Simulation summary

With PBEsol, we obtain for GeSi3O8 (space group Cmmm) (-0.5% biaxial strain in the (001) plane) a lattice constant a of 5.959 Å, a unit-cell edge length b of 6.002 Å, a lattice parameter c of 5.489 Å, a density of 4.819 g/cm3, an average nearest-neighbor distance of 1.784 Å and a minimum first-shell distance around Ge of 1.861 Å.

With MACE-MPA-0 (machine-learned potential), we obtain for GaInY₂O₆ (space group P-6m2, hexagonal) a volume per atom of 14 Å^3/atom.